Computed values

Task: estimate the optB88-vdW//r²SCAN+rVV10 result for the reaction C6H15OSi* + H* → C6H16OSi at a full inhibitor layer of butyl(dimethylamino)dimethylsilane (bound by SiMe2(nBu)(NMe2) + H* → SiC6H15* + C2H7N; 0.7 per nm²) on methylated amorphous SiO2 with 2.8 × 10¹⁴ Si-CH3/cm² and 1.4 × 10¹⁴ OH/cm² (SiOCH model) (in-plane cell area 1.45 nm²) (remark: r2SCAN+rVV10 missed its lab check on layers' densities and losses; from a constrained structure, not a true saddle; one patch of a glass that a learned potential made; the products lie above the transition state; the saddle may be that of another motion; the slab may have a lower form).
Answer: activation energy barrier 5.42 eV